{"compound": "wurtzite GaN", "space_group": "P63mc", "system": "Mg migration by the interstitial mechanism, path: the lowest for long-range travel, charge +2", "method": "PBEsol", "remark": "a rival form or path lies close; not checked against measurements", "volume of migration, defined as +∂Em/∂p [Å³]": 5.2, "∂Em/∂ε_biax in the (001) plane, tensile strain positive [meV/%]": -167, "strain derivative of the migration barrier for uniaxial stress along [100] (tensile strain positive) [meV/%]": -56}
{"compound": "beta-Si3N4", "space_group": "P63/m", "system": "Sc on Si's site, in its lowest form at each charge", "method": "DD-r2SCAN", "remark": "the supercell may bias an open shell's anisotropy; not checked against measurements", "lowest eigenvalue of the elastic dipole tensor in charge state 0 (positive for lattice expansion) [eV]": 15.8, "intermediate principal elastic dipole component, charge 0 (sign convention: positive = expansive) [eV]": 20.4, "maximum eigenvalue of the elastic dipole tensor Pij for q = 0 (positive = expansive) [eV]": 25.3}